Simulation summary

| compound | space group | theory | result |
|---|---|---|---|
| Mo3Cr | Cmmm | DFT (r2SCAN) | electrons per atom (filled shells, Mo 4d) 5.2; band centre from the Fermi level (filled shells, Mo 4d) -2.90 eV; electrons per atom (filled shells, Cr 3d) 5.0; band centre from the Fermi level (filled shells, Cr 3d) -2.36 eV |
| BaH2Te2O8 | P2_1/c | DFT (r2SCAN) | electrons per atom (filled shells, Te 5p) 1.3; band centre from the valence band top (filled shells, Te 5p) -5.24 eV; electrons per atom (filled shells, O 2p) 5.0; band centre from the valence band top (filled shells, O 2p) -2.33 eV |
| La2Rh4Sb3Te | P-4m2 | DFT (r2SCAN) | electrons per atom (filled shells, Te 5p) 3.9; band centre from the Fermi level (filled shells, Te 5p) -4.96 eV |
| Pd6Ag3Ga | P2_1/m | DFT (r2SCAN) | electrons per atom (filled shells, Ga 4p) 2.0; band centre from the Fermi level (filled shells, Ga 4p) -3.91 eV |
| Sr3Cu2O5 | Immm | DFT (r2SCAN) | electrons per atom (filled shells, Cu 3d) 9.3; band centre from the valence band top (filled shells, Cu 3d) -2.80 eV; electrons per atom (filled shells, O 2p) 5.3; band centre from the valence band top (filled shells, O 2p) -2.54 eV |
| Zr2Mn17 | Cm | DFT (r2SCAN) | electrons per atom (filled shells, Zr 4d) 3.2; band centre from the Fermi level (filled shells, Zr 4d) -1.80 eV; electrons per atom (filled shells, Mn 3d) 5.6; band centre from the Fermi level (filled shells, Mn 3d) -3.28 eV |
| C7H5Cl2O2Re | P2_1/m | r2SCAN+rVV10 | electrons per atom (filled shells, Re 5d) 5.4; band centre from the valence band top (filled shells, Re 5d) -3.17 eV; electrons per atom (filled shells, H 1s) 0.6; band centre from the valence band top (filled shells, H 1s) -6.81 eV; electrons per atom (filled shells, C 2p) 2.6; band centre from the valence band top (filled shells, C 2p) -5.67 eV |
| Li2RaMnV2O8 | P-3 | r2SCAN+U | electrons per atom (filled shells, Mn 3d) 5.1; band centre from the valence band top (filled shells, Mn 3d) -2.11 eV; electrons per atom (filled shells, V 3d) 3.0; band centre from the valence band top (filled shells, V 3d) -4.14 eV; electrons per atom (filled shells, O 2p) 5.0; band centre from the valence band top (filled shells, O 2p) -3.19 eV |
| Fe2CuAl2 | R-3m | DFT (r2SCAN) | electrons per atom (filled shells, Fe 3d) 6.8; band centre from the Fermi level (filled shells, Fe 3d) -2.41 eV; electrons per atom (filled shells, Cu 3d) 9.7; band centre from the Fermi level (filled shells, Cu 3d) -4.00 eV; electrons per atom (filled shells, Al 3p) 2.6; band centre from the Fermi level (filled shells, Al 3p) -4.11 eV |
| LaInAl | Immm | DFT (r2SCAN) | electrons per atom (filled shells, La 5d) 2.0; band centre from the Fermi level (filled shells, La 5d) -1.50 eV; electrons per atom (filled shells, La 4f) 0.1; band centre from the Fermi level (filled shells, La 4f) -1.28 eV; electrons per atom (filled shells, In 5s) 1.0; band centre from the Fermi level (filled shells, In 5s) -6.05 eV |
| TaNbRu | P3m1 | DFT (r2SCAN) | electrons per atom (filled shells, Ta 5d) 3.8; band centre from the Fermi level (filled shells, Ta 5d) -2.87 eV; electrons per atom (filled shells, Nb 4d) 4.3; band centre from the Fermi level (filled shells, Nb 4d) -2.40 eV; electrons per atom (filled shells, Ru 4d) 7.2; band centre from the Fermi level (filled shells, Ru 4d) -3.23 eV |
| ZrIrIn2 | Cmcm | DFT (r2SCAN) | electrons per atom (filled shells, In 5p) 2.2; band centre from the Fermi level (filled shells, In 5p) -3.45 eV |
| Y3Cu3Sb4 | I-43d | DFT (r2SCAN) | electrons per atom (filled shells, Y 4d) 2.2; band centre from the valence band top (filled shells, Y 4d) -2.76 eV; electrons per atom (filled shells, Cu 3d) 9.7; band centre from the valence band top (filled shells, Cu 3d) -3.56 eV; electrons per atom (filled shells, Sb 5s) 1.6; band centre from the valence band top (filled shells, Sb 5s) -9.56 eV |
| C30H22Br8Cd2N4O12 | P-1 | r2SCAN+rVV10 | electrons per atom (filled shells, C 2p) 2.6; band centre from the valence band top (filled shells, C 2p) -5.08 eV; electrons per atom (filled shells, O 2p) 4.8; band centre from the valence band top (filled shells, O 2p) -3.76 eV; electrons per atom (filled shells, Br 4p) 5.0; band centre from the valence band top (filled shells, Br 4p) -2.52 eV |
| MnTi3Sb2(PO4)6 | P1 | r2SCAN+U | electrons per atom (filled shells, Mn 3d) 5.2; band centre from the valence band top (filled shells, Mn 3d) -3.26 eV; electrons per atom (filled shells, Ti 3d) 2.0; band centre from the valence band top (filled shells, Ti 3d) -4.55 eV; electrons per atom (filled shells, Sb 5s) 1.7; band centre from the valence band top (filled shells, Sb 5s) -8.81 eV |
| Zr20Si13 | P2/m | DFT (r2SCAN) | electrons per atom (filled shells, Zr 4d) 3.1; band centre from the Fermi level (filled shells, Zr 4d) -1.87 eV; electrons per atom (filled shells, Si 3p) 3.0; band centre from the Fermi level (filled shells, Si 3p) -2.65 eV |
| V3AlN | Cmcm | DFT (r2SCAN) | electrons per atom (filled shells, V 3d) 3.8; band centre from the Fermi level (filled shells, V 3d) -2.13 eV; electrons per atom (filled shells, Al 3p) 2.5; band centre from the Fermi level (filled shells, Al 3p) -3.04 eV; electrons per atom (filled shells, N 2p) 4.1; band centre from the Fermi level (filled shells, N 2p) -6.35 eV |
| RbCeON | R3m | DFT (r2SCAN) | electrons per atom (filled shells, Rb 4p) 5.9; band centre from the valence band top (filled shells, Rb 4p) -11.37 eV; electrons per atom (filled shells, Ce 5d) 1.7; band centre from the valence band top (filled shells, Ce 5d) -2.30 eV; electrons per atom (filled shells, Ce 4f) 1.0; band centre from the valence band top (filled shells, Ce 4f) -0.70 eV |
| TaNb6Ga | Pm-3 | DFT (r2SCAN) | electrons per atom (filled shells, Ta 5d) 3.8; band centre from the Fermi level (filled shells, Ta 5d) -1.87 eV; electrons per atom (filled shells, Nb 4d) 4.2; band centre from the Fermi level (filled shells, Nb 4d) -1.79 eV; electrons per atom (filled shells, Ga 4s) 1.1; band centre from the Fermi level (filled shells, Ga 4s) -6.89 eV |
| Li2CuBr2Cl | Cmc21 | DFT (r2SCAN) | electrons per atom (filled shells, Cu 3d) 9.9; band centre from the valence band top (filled shells, Cu 3d) -0.52 eV; electrons per atom (filled shells, Br 4p) 5.7; band centre from the valence band top (filled shells, Br 4p) -3.50 eV; electrons per atom (filled shells, Cl 3p) 5.7; band centre from the valence band top (filled shells, Cl 3p) -4.57 eV |
| Sr2YNbO6 | Fm-3m | DFT (r2SCAN) | electrons per atom (filled shells, Y 4d) 1.3; band centre from the valence band top (filled shells, Y 4d) -2.52 eV; electrons per atom (filled shells, Nb 4d) 2.5; band centre from the valence band top (filled shells, Nb 4d) -3.51 eV; electrons per atom (filled shells, O 2p) 5.0; band centre from the valence band top (filled shells, O 2p) -1.81 eV |
| Ca2CoIr3 | R-3m | DFT (r2SCAN) | electrons per atom (filled shells, Co 3d) 7.7; band centre from the Fermi level (filled shells, Co 3d) -2.23 eV; electrons per atom (filled shells, Ir 5d) 8.2; band centre from the Fermi level (filled shells, Ir 5d) -2.68 eV |
| Tl5ICl8 | I-4 | r2SCAN+rVV10 | electrons per atom (filled shells, Tl 6s) 1.9; band centre from the valence band top (filled shells, Tl 6s) -3.22 eV; electrons per atom (filled shells, Tl 6p) 0.8; electrons per atom (filled shells, I 5p) 3.9; electrons per atom (filled shells, Cl 3p) 5.4; band centre from the valence band top (filled shells, Cl 3p) -2.25 eV |
| Ca2ScPt3Si4 | P-4m2 | DFT (r2SCAN) | electrons per atom (filled shells, Sc 3d) 1.9; band centre from the Fermi level (filled shells, Sc 3d) -1.97 eV; electrons per atom (filled shells, Pt 5d) 9.0; band centre from the Fermi level (filled shells, Pt 5d) -4.17 eV; electrons per atom (filled shells, Si 3p) 3.2; band centre from the Fermi level (filled shells, Si 3p) -3.23 eV |